Calculated properties

When the gas-phase ligand exchange NiH(tmeda)Cl + BH3 → NiH2(tmeda) + BH2Cl (tmeda: tetramethylethylenediamine) is calculated with ωB97X-D3(BJ) (remark: a ground state's spin is unsure), the entropy of the transition state of step 1 in the 2-step triplet path relative to the isolated reactants at 298 K and 1 bar is -112.8 J/(mol K) and the zero-point energy contribution to the TS enthalpy, step 1 of 2, triplet path, relative to isolated reactants is 2.7 kJ mol⁻¹.
When the gas-phase ligand exchange InF3 + SiCl4 → InClF2 + SiCl3F is calculated with ωB97X-D3(BJ), the transition-state entropy at 298 K and 1 bar relative to the separated reactants, singlet path is -156.3 J/(mol K) and the zero-point contribution to the transition-state enthalpy relative to the separated reactants, singlet path is 2.2 kJ mol⁻¹.
When the protolysis reaction PtCl2(CO)2(g) + CH3C(O)OH(g) → Pt(CH3C(O)O)Cl(CO)2(g) + HCl(g) is calculated with ωB97X-D3(BJ), the singlet TS entropy with respect to the isolated reactants (step 2 of 2, 298 K, 1 bar) is -173.0 J/(mol K) and the vibrational zero-point term in H(TS) − H(separated reactants) for elementary step 2 of 2 along the singlet route is -11.9 kJ mol⁻¹.
When the gas-phase ligand-exchange reaction Co(CH2CHCH2)(CO)3 + BCl3 → CoCl(CO)3 + BCl2CH2CHCH2 is calculated with ωB97X-D3(BJ), the singlet TS entropy with respect to the isolated reactants (step 1 of 2, 298 K, 1 bar) is -181.3 J/(mol K) and the vibrational zero-point term in H(TS) − H(separated reactants) for elementary step 1 of 2 along the singlet route is 1.7 kJ mol⁻¹.
We ran ωB97X-D3(BJ) on the gas-phase silylation Ir(acac)(cod) + SiHCl3 → Ir(SiCl3)(cod) + Hacac (Hacac: acetylacetone (enol), acac: acetylacetonate, cod: 1,5-cyclooctadiene) and found that its singlet TS entropy with respect to the isolated reactants (step 2 of 2, 298 K, 1 bar) is -173.5 J/(mol K) and its vibrational zero-point term in H(TS) − H(separated reactants) for elementary step 2 of 2 along the singlet route is -1.7 kJ mol⁻¹.
When the gas-phase oxidative addition TaHCp2 + N2H4 → TaH(NH2)2Cp2 is calculated with ωB97X-D3(BJ), the entropy of the transition state of step 2 in the 2-step triplet path relative to the isolated reactants at 298 K and 1 bar is -158.8 J/(mol K) and the zero-point energy contribution to the TS enthalpy, step 2 of 2, triplet path, relative to isolated reactants is -10.4 kJ mol⁻¹.
When the gas-phase ligand exchange Ir(acac)3 + BH3 → IrH(acac)2 + BH2OC(CH3)(CHC(CH3)(O)) (acac: acetylacetonate) is calculated with ωB97X-D3(BJ), the singlet TS entropy with respect to the isolated reactants (step 2 of 2, 298 K, 1 bar) is -146.0 J/(mol K) and the vibrational zero-point term in H(TS) − H(separated reactants) for elementary step 2 of 2 along the singlet route is 11.7 kJ mol⁻¹.
We ran ωB97X-D3(BJ) on the gas-phase ligand exchange Ni(CH2CHCH2)Cp + SiF4 → NiCpF + SiF3CH2CHCH2 and found that its entropy of the transition state of step 1 in the 2-step triplet path relative to the isolated reactants at 298 K and 1 bar is -142.6 J/(mol K) and its zero-point energy contribution to the TS enthalpy, step 1 of 2, triplet path, relative to isolated reactants is -1.3 kJ mol⁻¹.